Simulation summary

| Crystal | Functional | Valence offset (film less substrate) [eV] | Conduction offset (film less substrate) [eV] |
|---|---|---|---|
| V2MoO8(010)/HfS2(0001) junction | r2SCAN+rVV10 with HSE06 band edges | -1.21 | -1.11 |
| Sr2TiO4(001)/Th3P4(100) junction | r2SCAN+rVV10 with HSE06 band edges | -3.06 | -0.07 |